DFT results

Within PBEsol, Cu2 Si1 [Immm, #71] is found to have an atomic volume of 11.9 Å^3/atom.
Al6 Ca1 Pd1 [P4/mmm, #123] was studied in r2SCAN, where its unit-cell edge length a equals 4.236 angstrom, its c-axis lattice parameter equals 8.603 angstrom, its mass density equals 3.317 g/cm³ and its average nearest-neighbor distance equals 2.641 angstrom.